Simulation summary

crystal; symmetry; case; theory; net spin on all the Ni atoms [electrons]; net spin on all the O atoms [electrons]; net spin on all the Y atoms [electrons]
cubic yttria; Ia-3, No. 206; Ni on the Y site, charge 0, spin 1/2, on the Y site with 6 O at a mean 2.28 Å, about Ci symmetry; DD-PBE0 on HSE06 geometries; 1.14; -0.15; 0.01